monoclinic Cs2GaAlSe3S in C2/c by HSE06 hybrid DFT => calculated energy gap 3.08 eV
trigonal InRe3N6 in P31 by r2SCAN meta-GGA => calculated energy gap 0.52 eV
monoclinic SrAuO2 in C2/m by r2SCAN meta-GGA => calculated energy gap 1.82 eV
hexagonal Ti2FeAl3 in P63/mmc by r2SCAN meta-GGA => calculated energy gap 0.00 eV
monoclinic Li4Ca2MgSi2N6 in C2/m by HSEsol => calculated energy gap 4.53 eV
rhombohedral Y5Hf3N8 in R-3m by r2SCAN+rVV10 => calculated energy gap 0.00 eV
monoclinic BaCaCdGa2GeO8 in Pc by HSE06 hybrid DFT => calculated energy gap 4.24 eV
NbIrSi in F-43m by HSE06 hybrid DFT => calculated energy gap 1.16 eV
orthorhombic ZnS in Pnma by HSE06 hybrid DFT => calculated energy gap 3.37 eV [lab value: ZnS (phase not stated): band gap = 3.6 eV (bulk)]
GaSb by HSE06 hybrid DFT => calculated energy gap 0.75 eV [lab value: band gap = 0.68 eV (300 K)]
hexagonal InOF in P63mc by HSE06 hybrid DFT => calculated energy gap 3.25 eV
monoclinic La5BiTi6Sb6O36 in C2 by HSE06 hybrid DFT => calculated energy gap 4.12 eV
monoclinic Cs3BiO in Cm by HSE06 hybrid DFT => calculated energy gap 1.28 eV
CaAl4O7 in C2/c by HSE06 hybrid DFT => calculated energy gap 5.87 eV
orthorhombic Mg2ZnWN4 in Pmn21 by HSE06 hybrid DFT => calculated energy gap 4.38 eV
monoclinic TlSr2MoReTcO12 in C2/c by HSE06 hybrid DFT => calculated energy gap 1.75 eV
tetragonal Hg2GeSiAs4 in I-4 by HSE06 hybrid DFT => calculated energy gap 0.08 eV
InGa6Se10 in R32 by HSE06 hybrid DFT => calculated energy gap 2.36 eV
Ca7Bi2SiO6 in Cmcm by HSE06 hybrid DFT => calculated energy gap 1.94 eV
orthorhombic Hf2ZrO6 in Pbcn by HSE06 hybrid DFT => calculated energy gap 6.22 eV
orthorhombic ZnBe3Se4 in Amm2 by HSE06 hybrid DFT => calculated energy gap 3.28 eV
rhombohedral ScInAl2O6 in R3 by HSE06 hybrid DFT => calculated energy gap 5.20 eV
tetragonal CaO3 in P-421m by HSE06 hybrid DFT => calculated energy gap 4.80 eV
cubic TlSbO3 in Fd-3m by HSE06 hybrid DFT => calculated energy gap 0.75 eV